When the (111) L12 TaCo3 surface (6.3 Å film) is calculated with GGA-PBE, the electron work function is 4.93 eV.
We ran revPBE+D3(BJ) on a freestanding sheet of AuBiAsBr [No. 160] (2 layers) and found that its electronic DOS in a window of about ±0.2 eV centered on the Fermi energy is 0.147 states/eV per atom.